Q: What does r2SCAN give for a Zn atom (bonded to 4 O; 3.29 Å from the defect) at an O vacancy (charge 0; the missing O was bonded to 2 Ga and 2 Zn; nearest metals Ga at 1.5 Å, Ga at 1.6 Å, Zn at 2.5 Å, Zn at 3.3 Å and Zn at 3.6 Å) in a-InGaZnO4 at a low density of 5.24 g/cm³ (remark: not checked against measurements; a learned potential made the glass; with the core hole its sign may differ)?
A: The initial-state Zn 1s binding energy relative to the average for zinc in the defect-free film is 0.31 eV and the change in the atom's initial-state Zn 1s binding energy on introducing the defect is 0.27 eV.